Within LC-ωPBE, Si dangling bond back-bonded to two Si and one O near the HfSiO4/Si(001) interface (0.7 Å into the Si from interface 1, the upper (001) face of Si against HfSiO4, total charge 0, reaction: among the atoms of Si• + HCl, a step that breaks O-Hf and O-H and forms Si-H and Si-Cl) (remark: one path at one site in one model; a more direct path may be much lower; the start was held apart, and is no minimum; not checked against measurements) is found to have a barrier for the forward reaction of 0.70 eV.
an As dangling bond (backed by one Al, one Ga and one In) near the interface of Al₂O₃ on As-terminated In₀.₅Ga₀.₅As(001) (1.0 Å into the In0.5Ga0.5As from interface 2, the lower As-terminated (001) face of In0.5Ga0.5As against Al2O3, total charge 0, reaction: As• + H2O → As-OH + H) was studied in r2SCAN (remark: one path at one site in one model; a route with other bond changes is lower; the released atom ends up bonded, not free; an end point may not be fully relaxed; more than one step, with one saddle converged; the path dips below its start; HSE06 and r2SCAN have different tops; not checked against measurements), where its barrier for the forward reaction equals 1.64 eV.
a Si dangling bond back-bonded to three O atoms near the interface of SiO2 on Si0.5Ge0.5(001) strained to Si (3.6 Å into the amorphous SiO2 from interface 2, total charge 0, reaction: Si-H + H2O → Si-OH + H2) was studied in RPBE (remark: one path at one site in one model; an end point may not be fully relaxed; not checked against measurements), where its barrier for the forward reaction equals 1.40 eV.
Within RPBE, an O vacancy near the interface of SiO2 on Si0.75Ge0.25(110) strained to Si (0.1 Å into the Si0.75Ge0.25 from interface 1, total charge 0, reaction: Si-Si + H2O → Si-OH + H-Si) (remark: one path at one site in one model; an end point may not be fully relaxed; not checked against measurements) is found to have a barrier for the forward reaction of 1.42 eV, an activation energy of the reverse reaction of 1.76 eV and an energy of the final state relative to the initial state of -0.34 eV.
Within HSE06, a near-interface Al-O bond (regular, non-defective) in SiO2 on polar-face Al0.25Ga0.75N (0.1 Å into the amorphous SiO2 from interface 1, the metal face, (0001), of Al0.25Ga0.75N against SiO2, total charge 0, reaction: Al-O + H2O → Al-OH + H-O) (remark: one path at one site in one model; may include a change elsewhere in the stack; not checked against measurements) is found to have a barrier for the forward reaction of 2.35 eV, an activation energy of the reverse reaction of 0.16 eV and an energy of the final state relative to the initial state of 2.19 eV.
an intact Al-Sn bond near the interface of a-Al2O3 on SnO(001) (0.7 Å into the SnO from interface 1, total charge 0, reaction: Al-Sn + HCl → Al-Cl + H-Sn) was studied in RPBE (remark: one path at one site in one model; not checked against measurements), where its barrier for the forward reaction equals 1.01 eV, its activation energy of the reverse reaction equals 0.31 eV and its energy of the final state relative to the initial state equals 0.70 eV.
an O vacancy near the SiO2/polar-GaN interfaces (6.1 Å into the amorphous SiO2 from interface 1, the Ga face, (0001), of GaN against SiO2, total charge 0, reaction: Si-Si + HF → Si-F + H-Si) was studied in RPBE (remark: one path at one site in one model; may include a change elsewhere in the stack; not checked against measurements), where its barrier for the forward reaction equals 1.19 eV, its activation energy of the reverse reaction equals 3.89 eV and its energy of the final state relative to the initial state equals -2.69 eV.
Within r2SCAN, a Ge dangling bond (backed by two Ge and one Si) near the interface of SiO2 on relaxed Si0.25Ge0.75(001) (0.5 Å into the Si0.25Ge0.75 from interface 2, total charge 0, reaction: Ge• + H2O → Ge-OH + H) (remark: one path at one site in one model; the released atom ends up bonded, not free; an end point may not be fully relaxed; more than one step, with one saddle converged; not checked against measurements) is found to have a barrier for the forward reaction of 1.82 eV.